First-principles data

Formula  System  Theory  Remark  Thermodynamic transition level ε(+1/0) referenced to the valence band maximum of monoclinic HfO₂ [eV]
an O vacancy with added H near the interface of monoclinic HfO2(001) on amorphous SiO2  0.8 Å into the monoclinic HfO2 from interface 2  TASK  one site in one model; the same calculation in HSE06 missed its lab check  4.62